Compound & Symmetry & Method & Result \\
\hline
Tl2MgSiSe4 & Cm & r2SCAN+rVV10 & energy above competing phases 28 meV/atom \\
actinium copper cadmium selenide AcCuCdSe3 & #63 & r2SCAN meta-GGA & energy above competing phases 60 meV/atom \\
cesium indium fluoride Cs2InF5 & #65 & r2SCAN meta-GGA & energy above competing phases 38 meV/atom \\
rubidium indium molybdenum oxide RbInMo2O8 & #148 & r2SCAN meta-GGA & energy above competing phases 23 meV/atom \\
LaAgSeCl2 & #63 & r2SCAN+D4 & energy above competing phases 96 meV/atom \\
ruthenium rhodium germanide Ru3Rh3Ge8 & #82 & r2SCAN meta-GGA & energy above competing phases 38 meV/atom; states at Fermi level 0.41 per eV per atom \\
lithium zinc antimonide LiZnSb & #216 & r2SCAN meta-GGA & energy above competing phases -48 meV/atom \\
indium titanium nitride InTi4N3 & #194 & r2SCAN meta-GGA & energy above competing phases 14 meV/atom; cohesive energy 6.01 eV/atom; states at Fermi level 0.18 per eV per atom \\